Simulation summary

Compound; Symmetry; Method; Distance between the nearest yttrium and sulfur atoms [Å]; Distance between the nearest bismuth and sulfur atoms [Å]; Distance between the nearest cesium and sulfur atoms [Å]
Bi2Cs3S6Y; C2/m, no. 12; r2SCAN+rVV10; 2.77; 2.85; 3.44